## Ba7Ge(BO3)6 (R-3)
DFT-r2SCAN results
average QTAIM atomic volume of Ba: 24.0 Å³
average QTAIM atomic volume of Ge: 6.3 Å³
average QTAIM atomic volume of B: 1.6 Å³
average QTAIM atomic volume of O: 15.6 Å³

## V5Sn (Cmmm)
DFT-r2SCAN results
EFG V$_{zz}$ (Sn): 9.55 ×10²¹ V/m²
(V$_{xx}$ − V$_{yy}$)/V$_{zz}$ at the Sn site: 0.79

## TlUO$_3$Cl (P2$_1$/m, #11)
r2SCAN shifted to the HSE06 gap + SOC results
refractive index in the long-wavelength limit: 2.04
ε$_∞$: 4.16
n(589 nm): 2.11
double refraction at long wavelengths: 0.095
birefringence at a wavelength of 589 nm: 0.118
reciprocal dispersive power: 17

## Na$_4$NpO$_5$ (I4/m, #87)
DFT-r2SCAN results
Np spin moment magnitude (with SOC): 0.91 μ_B

## Ba$_2$Pb(AsO$_4$)$_2$ (R-3m, #166)
DFT-r2SCAN results
density of states effective mass for electrons: 2.4 m₀
effective density of states in the conduction band at 300 K: 9.2e+19 per cm³
E$_{CB2}$ − E$_{CB1}$: 1.03 eV
effective mass of a hole (m*$_h$): 3.1 m₀
density of states effective mass of holes: 10 m₀
effective density of states in the valence band at 300 K: 8.4e+20 per cm³

## AgAuF$_4$ (Immm, #71)
DFT-HSE06 results
calculated E$_{gap}$: 3.4 eV

## Sc$_4$IrAg$_3$ (P4/mmm, #123)
DFT-r2SCAN results
ε$_2$ at 3 eV excluding the intraband (Drude) term: 8.0
ε$_2$ at 5 eV excluding the intraband (Drude) term: 7.0

## Pb2CdNpO6 (P21/c)
DFT-r2SCAN results
electron band mass: 9.40 m₀